{"formula": "MoBr on B-precovered Mo(110) (23.2 B/nm²)", "case": "simulation cell of 1.12 nm² in the surface plane", "xc": "rev-vdW-DF2", "remark": "this method missed its lab check on clean surfaces", "reaction energy of formation from solid molybdenum, gaseous HBr and gaseous H2 [eV]": -3.07}
{"formula": "cyclo[CH2CHCHCHCHCH] adsorbed on Rh(111) precovered with 7.9 CO per nm²", "case": "1.01 nm² cell", "xc": "r²SCAN+rVV10//rev-vdW-DF2", "remark": "the same calculation in rev-vdW-DF2 missed its lab check on clean surfaces; the slab's lower magnetic state isn't used", "energy of formation from CH4(g) and H2(g) [eV]": 5.15, "change in adsorption energy relative to the clean surface (positive = weaker binding) [eV]": 0.66}
{"formula": "adsorbed PF2 on Si-terminated tetragonal MoSi2(112)", "xc": "r²SCAN+rVV10//rev-vdW-DF2", "remark": "the same calculation in rev-vdW-DF2 missed its lab check", "formation energy w.r.t. HF(g) + PH3(g) + H2(g) [eV]": -1.29}
{"formula": "H interstitial near the nitrided SiO2/4H-SiC interface on the polar faces", "case": "1.9 Å into the amorphous SiO2 from interface 1, the Si face, (0001), of 4H-SiC against nitrided SiO2, bonded to 1 N at charge +1, bonded to 1 Si at charge -1, Fermi level at the VBM of 4H-SiC, against H2 molecules", "xc": "HISS", "remark": "one site in one model; not checked against measurements", "formation energy, charge state +1 [eV]": -1.87, "formation energy, charge state 0 [eV]": 2.40, "formation energy, charge state -1 [eV]": 3.41}
{"formula": "O_i in a-Ga-Zn-O (Ga:Zn = 5:1)", "case": "at a site where it rests at charge 0 as a peroxide ion, with O bonded to Ga at 1.82 Å, and O bonded to Zn at 1.92 Å, Ga at 1.92 Å, Fermi level at the conduction band minimum, against ½O2", "xc": "HISS", "remark": "a learned potential made the glass; not checked against measurements, and a related check on crystals missed; a single hole may be bound too weakly; one site in one model", "formation energy of the defect in the -1 charge state [eV]": -0.45}
{"formula": "TaN", "sg": "P-6m2", "case": "neutral N vacancy, rich limits set by the pure elements or spontaneous vacancies, ignoring other compounds", "xc": "PBEsol on r²SCAN geometries", "remark": "not checked against measurements; may not be converged with the cell's size", "Ta-rich formation energy [eV]": 2.37, "N-rich formation energy [eV]": 5.04}
{"formula": "CH3C(O)CHC(CH2)O/Ru(10-11)", "xc": "optB88-vdW//rev-vdW-DF2", "remark": "the same calculation in rev-vdW-DF2 missed its lab check", "formation energy w.r.t. CH4(g) + H2O(g) + H2(g) [eV]": 3.03}
{"formula": "Nb(CH3O)(ads) on NbSi2(10-12) with Si termination", "xc": "optB88-vdW//rev-vdW-DF2", "remark": "the same calculation in rev-vdW-DF2 missed its lab check", "formation energy referenced to solid Nb and gas-phase CH4, H2O and H2 [eV]": -0.56}
{"formula": "MoO2(NH)Br2 on β-Mo2N(001) with both Mo and N atoms in the terminating layer", "xc": "rev-vdW-DF2", "remark": "this method missed its lab check; some starts fell apart, so it may be short-lived", "reaction energy of formation from solid molybdenum and the gases HBr, NH3, H2O and H2 [eV]": -5.59}
{"formula": "(N2)_i in a-In2O3", "case": "void-adjacent sites (mean), Fermi energy at the CB minimum, w.r.t. N2 gas", "xc": "HSE06", "remark": "a learned potential made the glass; not checked against measurements; without dispersion", "formation energy of the defect in the 0 charge state [eV]": 1.47}
{"formula": "SiH3 on the Co/Si-terminated CoSi(100) surface at an initial Si adatom coverage of 12.8 nm⁻²", "case": "simulation cell of 1.17 nm² in the surface plane", "xc": "RPBE//rev-vdW-DF2", "remark": "the same calculation in rev-vdW-DF2 missed its lab check on clean surfaces", "energy of formation from SiH4(g) and H2(g) [eV]": -0.24, "change in adsorption energy relative to the clean surface (positive = weaker binding) [eV]": 0.41}
{"formula": "BF2 adsorbed on Ir(211)", "xc": "RPBE//rev-vdW-DF2", "remark": "the same calculation in rev-vdW-DF2 missed its lab check", "formation energy w.r.t. HF(g) + BH3(g) + H2(g) [eV]": -3.34}
{"formula": "an O vacancy near the interface of monoclinic HfO2(001) on amorphous SiO2", "case": "0.2 Å into the monoclinic HfO2 from interface 1, at a site bonded to 2 Hf + 1 Si, Fermi level at the VBM of monoclinic HfO2, against O2 molecules", "xc": "HSE06", "remark": "one site in one model; not checked against measurements", "formation energy, charge state +1 [eV]": 2.87, "formation energy, charge state 0 [eV]": 5.53, "formation energy, charge state -1 [eV]": 10.85, "formation energy, charge state -2 [eV]": 16.43}
{"formula": "substitutional chlorine impurity (Cl_O) in amorphous InGaZnO4 prepared by melt quenching at 3 K/ps", "case": "for EF at the conduction band minimum and ½Cl2 and ½O2 reservoirs, at the oxygen site formerly bound to gallium at 1.89, 1.89 and 1.92 Å", "xc": "HSE06 (relaxed in HSE06)", "remark": "a learned potential made the glass; not checked against measurements; one site in one model; includes a lasting rearrangement of the glass", "formation energy of the defect in the +1 charge state [eV]": 1.62, "formation energy of the defect in the -1 charge state [eV]": 3.14}
{"formula": "c-[CCHCHCHCH] adsorbed on Al3Ta(110) with Al termination", "xc": "RPBE//rev-vdW-DF2", "remark": "the same calculation in rev-vdW-DF2 missed its lab check", "energy of formation from CH4(g) and H2(g) [eV]": 6.94}
{"formula": "one F atom replacing one O atom in amorphous In-Ga-Zn oxide (In:Ga:Zn atomic ratio 2:1:3)", "case": "O site originally coordinated by two Zn (1.98, 2.02 Å) and two In (2.07, 2.23 Å), Fermi level at the CBM, relative to ½F2 and ½O2", "xc": "HISS", "remark": "a learned potential made the glass; not checked against measurements; one site in one model; includes a lasting rearrangement of the glass", "formation energy of the defect in the -1 charge state [eV]": 1.79}
{"formula": "N_O defect in a-In-Zn-O (In/Zn = 1/1)", "case": "on the oxygen site formerly bound to zinc at 1.95 and 2.08 Å and to indium at 2.07 and 2.14 Å, Fermi energy at the conduction band edge, with respect to ½N2 and ½O2", "xc": "r2SCAN", "remark": "a learned potential made the glass; not checked against measurements, and a related check on crystals missed; one site in one model", "formation energy of the defect in the +1 charge state [eV]": 5.58, "formation energy of the defect in the -1 charge state [eV]": 4.27}
{"formula": "CH3N(CH)CH2CH2N(CH2)CH3 adsorbed on Al/Co-terminated CoAl(110)", "xc": "r²SCAN+rVV10//rev-vdW-DF2", "remark": "the same calculation in rev-vdW-DF2 missed its lab check; some starts fell apart, so it may be short-lived; the slab's lower magnetic state isn't used", "formation energy w.r.t. CH4(g) + NH3(g) + H2(g) [eV]": 5.98}
{"formula": "adsorbed Ti(NH)F on N/Ti-terminated TiN(100)", "xc": "r²SCAN+rVV10//rev-vdW-DF2", "remark": "the same calculation in rev-vdW-DF2 missed its lab check", "formation energy referenced to solid Ti and gas-phase HF, NH3 and H2 [eV]": -2.64}
{"formula": "Cl on O's site in amorphous In-Zn oxide (In:Zn = 5:1)", "case": "at an O site originally bonded to In at 2.10 Å, In at 2.11 Å, In at 2.15 Å, Fermi level at the conduction band minimum, against ½Cl2 and ½O2", "xc": "HSE06 (relaxed in HSE06)", "remark": "a learned potential made the glass; not checked against measurements; one site in one model; may include the glass's own relaxation; includes a lasting rearrangement of the glass", "formation energy of the defect in the -1 charge state [eV]": 4.11}
{"formula": "peroxide state of self-trapped holes (charge +2) in amorphous In-Ga oxide with cation ratio In:Ga = 1:1", "case": "mean of sites at the valence band edge, Fermi level at the conduction band edge, with respect to the perfect film", "xc": "HISS", "remark": "a learned potential made the glass; not checked against measurements, and a related check on crystals missed", "formation energy of the defect in the +2 charge state [eV]": 4.17}
{"formula": "fluorine interstitial (F_i) in a-In-Ga-Zn-O with In:Ga:Zn = 2:1:1", "case": "site occupied as fluoride at defect charge -1, F shared by two In cations 2.11 and 2.30 Å away, electron chemical potential at the CBM, ½F2 reference state", "xc": "HSE06", "remark": "a learned potential made the glass; not checked against measurements; one site in one model; includes a lasting rearrangement of the glass", "formation energy of the defect in the -1 charge state [eV]": -3.00}
{"formula": "CCC adsorbed on Si-terminated ZrSi2(021) (axes c < a < b)", "xc": "r²SCAN+rVV10//rev-vdW-DF2", "remark": "the same calculation in rev-vdW-DF2 missed its lab check", "energy of formation from CH4(g) and H2(g) [eV]": 5.15}
{"formula": "oxygen vacancy near the interface of silicon (001) with HfO2", "case": "4.2 Å into the amorphous HfO2 from interface 2, the lower (001) face of Si against HfO2, at a site bonded to 3 Hf, Fermi level at the VBM of Si, against O2 molecules", "xc": "r2SCAN", "remark": "one site in one model; the defect moves or rebonds away from this site; not converged with the cell's size; a lower structure may be missing; not checked against measurements", "formation energy, charge state +2 [eV]": 4.12}